{"formula": "MoWS4", "sg": "P-6m2", "xc": "PBE+D3(BJ)", "cell volume per atom [Å³ per atom]": 17.3}
{"formula": "Sc2NbVSi4", "sg": "Pm", "case": "2 + 2 superlattice", "xc": "PET-OMAD-S (machine-learned potential)", "formation enthalpy [eV atom⁻¹]": -0.73}
{"formula": "AlAg", "sg": "P4/nmm", "xc": "GGA-PBEsol", "unit-cell parameter a [angstrom]": 3.434, "unit-cell parameter c [angstrom]": 5.505, "crystallographic density Dx [g cm⁻³]": 6.897, "average nearest-neighbor distance ⟨dNN⟩ [angstrom]": 2.713, "average distance from Al to its 10 nearest neighbors [angstrom]": 2.781}
{"formula": "PdNi", "sg": "P4/mmm", "case": "superlattice with a 3 + 3 repeat", "xc": "GGA-PBEsol", "crystallographic density Dx [g cm⁻³]": 10.93, "average nearest-neighbor distance ⟨dNN⟩ [angstrom]": 2.513, "unit-cell parameter a [angstrom]": 2.649, "unit-cell parameter c [angstrom]": 10.72, "average distance from Ni to its 12 nearest neighbors [angstrom]": 2.533, "average distance from Pd to its 12 nearest neighbors [angstrom]": 2.692}
{"formula": "ZrTe2", "case": "two-dimensional crystal, bilayer, parallel stacking, Te over Zr", "xc": "GGA-PBE", "calculated Eg [eV]": 0.00}
{"formula": "Mn2CuCoGe2", "sg": "P-6m2", "xc": "PET-OMat-S (machine-learned potential)", "formation enthalpy [eV atom⁻¹]": -0.10}
{"formula": "In2AlGaN2As2", "sg": "Pmm2", "case": "2 + 2 superlattice", "xc": "PET-OMat-S (machine-learned potential)", "cell volume per atom [Å³ per atom]": 19.1}
{"formula": "TaSe2", "case": "two-dimensional crystal, bilayer, parallel stacking, Se above a hollow site", "xc": "PBE+D3(BJ)", "electron work function [eV]": 5.39}